Simulation summary

Calculations on the recoil ejection of NH2 from the surface of NH₂/NH₃ (3:1) on AlN(0001), one ligand per top Al atom (single trajectory, recoil energy 5.31 eV, whole NH₂ group kicked along the outward surface normal, 1 N–Al bond to the surface, group's N atom 0.57 Å below the topmost atom, 1.00 nm² cell, 0 K) with r2SCAN molecular dynamics yield a kinetic energy of the NH2 along the normal (at 6.83 fs) of 4.31 eV, a kinetic energy of the NH2 along the normal (at 14.23 fs) of 3.17 eV, a kinetic energy of the NH2 along the normal (at 22.91 fs) of 2.29 eV, a kinetic energy of the NH2 along the normal (at 33.41 fs) of 1.61 eV, a kinetic energy of the NH2 along the normal (at 45.41 fs) of 1.19 eV and a kinetic energy of the NH2 along the normal (at 60.41 fs) of 0.92 eV.